Calculated properties

Crystal & Space group & System & Functional & Remark & Result \\
\hline
SnGe4Te5 & Cm & ε_biax = +2.4% in the (001) plane, all other strains zero & DFT (r2SCAN) & - & theoretical minimum direct band gap 0.710 eV \\
In5GaSe6 & - & atomically thin sheet & r2SCAN+rVV10 & doubtful & EA 4.09 eV \\
Pd2Au2In3Sn & Amm2 & +2.4% strain applied along the [001] axis & DFT (LDA) & - & a 4.199 Å; lattice constant b 6.792 Å; lattice parameter c 21.30 Å; crystallographic density Dx 11.70 g cm⁻³; mean NN distance 2.764 Å; shortest In–neighbor distance in the first coordination shell 2.736 Å \\
Ti3In2Ga3 & P-6m2 & - & DFT (PBE) & - & V/N 18.6 A^3/atom \\
LaLuAl2O6 & P4/mmm & at p = 5 GPa & HSE06@PBE & - & theoretical minimum direct band gap 5.487 eV \\
WMoO6 & P4cc & (001) plane strained biaxially by -0.75% & DFT (r2SCAN) & - & energy difference ΔE with respect to the unstrained lattice 1.125 meV/atom; mean biaxial stress (tension positive) -1.444 GPa \\
CdPbSSe & R3m & - & DFT (r2SCAN) & - & theoretical energy gap 1.51 eV \\
LaGdO3 & P3m1 & - & r2SCAN+rVV10 & - & magnetic moment 1.40 μB per atom \\